[rev-vdW-DF2] monoclinic ordered Cd0.5Hg0.5Se (No. 8), (010) surface, 4.3 Å thin film (remark: doubtful: it includes the strain energy of another functional's geometry): E_surf = 0.29 J m-2
[vdW-DF3-opt1] hexagonal CuAu2 (No. 189), (10-10) surface, 6.5 Å thin film (remark: doubtful: it includes the strain energy of another functional's geometry): E_surf = 1.32 J m-2
[DFT-PBEsol] hexagonal Ag6Y2Ca (No. 191), (10-10) surface, 14.0 Å thin film: E_surf = 1.18 J m-2
[DFT-HSE06] hexagonal IrHfGe (No. 186), (11-20) surface, 10.6 Å thin film (remark: doubtful: it includes the strain energy of another functional's geometry): E_surf = 1.47 J m-2